Calculated properties

r2SCAN run on Ti2NiRh2CuAl2 in P-4m2 finished: states at the Fermi level per eV per atom of its element (Ti 3d) = 0.77, states at the Fermi level per eV per atom of its element (Ni 3d) = 0.20, states at the Fermi level per eV per atom of its element (Rh 4d) = 0.28, states at the Fermi level per eV per atom of its element (Cu 3d) = 0.24, states at the Fermi level per eV per atom of its element (Al 3p) = 0.25
r2SCAN run on CaYIrGe2 in C2/m (remark: metallic, and in good metals electrons carry most of the heat) finished: bulk over shear modulus = 2.18, longitudinal sound speed = 4.41 km/s, transverse sound speed = 2.36 km/s, mean sound speed = 2.63 km/s, Debye temperature = 283 K, minimum lattice thermal conductivity = 0.66 W/(m K)
r2SCAN run on Cu3GeSe2S2 in Fmm2 finished: colour CIELAB (L*) = 55, colour CIELAB (a*) = 2, colour CIELAB (b*) = 3, colour CIELAB (C*) = 3
r2SCAN run on Hf3FeRu4 in P4/mmm finished: net moment = 0.57 μB/atom
r2SCAN+U run on Ni2CrTi3(PO4)6 in R3 finished: electron density of states mass = 7.6 m_e, effective density of conduction states at 300 K = 5.2e+20 per cm³, distance to the next conduction band of its spin = 0.14 eV, distance to the conduction bottom of the other spin = 0.19 eV, hole density of states mass = 12 m_e, effective density of valence states at 300 K = 1.1e+21 per cm³
r2SCAN run on Cu5Ga in C2/m finished: absorption of a small sphere in water (400 to 700 nm) = 26 μm²/μm³, absorption of a small sphere in water (700 to 1350 nm) = 0.88 μm²/μm³
r2SCAN+rVV10 run on CuSe6Br2 in P-1 finished: mean Bader charge (Cu) = 0.71 e, mean Bader charge (Se) = 0.05 e, mean Bader charge (Br) = -0.50 e
r2SCAN+U run on NaTl3Cu4Te2O12 in C2/m finished: sizes of spin moments (with spin-orbit coupling, Cu) = 0.68 μB